{"compound": "NaFeN", "space_group": "P63mc", "system": "+0.5% biaxial strain in the (10-10) plane", "method": "LDA", "calculated Eg [eV]": 0.3}
{"compound": "ordered Ti2In0.5Al0.5C", "space_group": "P-6m2", "method": "PBE", "mean atomic volume [Å³/atom]": 15}
{"compound": "Pd", "space_group": "Fm-3m", "method": "rSCAN", "D(E) averaged from about 0.2 eV below to about 0.2 eV above EF [states/eV per atom]": 2.065, "Fermi-surface average of vF [10⁵ m/s]": 2.924}
{"compound": "GeSb2STe3", "space_group": "Imm2", "method": "PBE", "calculated Eg [eV]": 0.0}
{"compound": "V8CrAu2Al", "space_group": "Pmmm", "method": "PBE", "mean atomic volume [Å³/atom]": 14}
{"compound": "InSb3Se3Te3", "system": "sheet, on the lattice of BiSb3Se3Te3", "method": "r²SCAN", "remark": "doubtful", "ionisation energy [eV]": 5.5}
{"compound": "HfTa3C2N2", "space_group": "P3m1", "method": "r2SCAN+rVV10", "D(E) averaged from about 0.2 eV below to about 0.2 eV above EF [states/eV per atom]": 0.392}
{"compound": "ordered In0.5Ga0.5Se0.75Te0.25", "system": "isolated sheet, biaxially strained in plane by +1.5%", "method": "PBE", "remark": "doubtful", "conduction band minimum below the vacuum level [eV]": 4.2}